First-principles data

When the gas-phase dissociative electron attachment e⁻ + ZrCl(OMe) → ZrCl + OCH3⁻ is calculated with r2SCAN-D4//ωB97X-D3(BJ) (remark: not checked against measurements; a ground state's spin is unsure), the thermodynamic energy threshold E_thr at 0 K is 3.60 eV.